First-principles data

Hf3Ru2Cu (P4/mmm) was studied in PBEsol, where its compression modulus equals 182 GPa.
PbTe3 (P4/mmm) was studied in LDA, where its compression modulus equals 53 GPa.
Within PBEsol, Na3GaP2O8 (C2/m) is found to have a compression modulus of 86 GPa.
Zr4CuPdAs6 (I-42m) was studied in PBEsol, where its compression modulus equals 128 GPa.
CdInSbS (R3m) was studied in PBEsol, where its compression modulus equals 48 GPa.
Within PBEsol, Sc3Ag2Zn3 (P-62m) is found to have a compression modulus of 84 GPa.
BaLaPt2Bi2 (P-3m1) was studied in PBEsol, where its compression modulus equals 64 GPa.
IrNiGeSi (Pmc21) was studied in PBEsol, where its compression modulus equals 189 GPa.
Within PBEsol, NaPdO6Br (P312) is found to have a compression modulus of 64 GPa.
Within PET-OMAD-S (machine-learned potential), KNaCdSe2 (I-4m2) is found to have a compression modulus of 21 GPa.
CsNaCd2As2 (P-3m1) was studied in PBEsol, where its compression modulus equals 31 GPa.
LaMn2AlGaB (P4mm) was studied in r2SCAN (remark: doubtful), where its compression modulus equals 93 GPa.
Within PET-MAD-S 1.6 (machine-learned potential), NbTi2MoB4 (Amm2) is found to have a compression modulus of 207 GPa.
Hg2Cd4S3Se3 (P3m1) was studied in Stillinger-Weber (force field), where its compression modulus equals 59 GPa.
WO2 (Fm-3m) (at 5 GPa) was studied in PBEsol, where its compression modulus equals 350 GPa.
Within PBEsol, CaIn2P2 (R-3m) is found to have a compression modulus of 59 GPa.
InLaCuGa2 (I-4m2) was studied in PBEsol, where its compression modulus equals 83 GPa.
Within PBEsol, MgSc2SeS2Te (P1) is found to have a compression modulus of 23 GPa.
MnZnCo2Se4 (P-42m) was studied in MACE-MPA-0 (machine-learned potential) (remark: doubtful: it relaxed to a cell whose proportions differ from the given one's by over 8%), where its compression modulus equals 31 GPa.
Within PBEsol, ScNbS4 (P2/c) is found to have a compression modulus of 61 GPa.
Li2Nb2Se3S (P3m1) was studied in MACE-MPA-0 (machine-learned potential), where its compression modulus equals 69 GPa.
KGeAs (P63mc) was studied in PET-OMAD-S (machine-learned potential), where its compression modulus equals 33 GPa.
Tl2SiCl6 (Fm-3m) was studied in LDA, where its compression modulus equals 27 GPa.
InGa4P5 (Imm2) was studied in PBEsol, where its compression modulus equals 80 GPa.
SrAlGaPo4 (I222) was studied in PET-MAD-S 1.6+D3(BJ) (machine-learned potential), where its compression modulus equals 27 GPa.
Within MACE-MPA-0 (machine-learned potential), Na2MgSnBr6 (R3) is found to have a compression modulus of 22 GPa.
Within PBEsol, CdHf3N4 (Pm-3m) is found to have a compression modulus of 253 GPa.
LuHfN (P-6m2) was studied in SevenNet-l3i5 (machine-learned potential), where its compression modulus equals 109 GPa.
La3Mg2Ga (P-3m1) was studied in HSE06, where its compression modulus equals 40 GPa.
Within LDA, InAl2GaSb4 (I-4) is found to have a compression modulus of 54 GPa.
Within PET-OMat-S+D3(BJ) (machine-learned potential), MgGeN2 (R-3m) is found to have a compression modulus of 180 GPa.
Within MACE-MPA-0 (machine-learned potential), ScPtPdZn (I-4m2) is found to have a compression modulus of 142 GPa.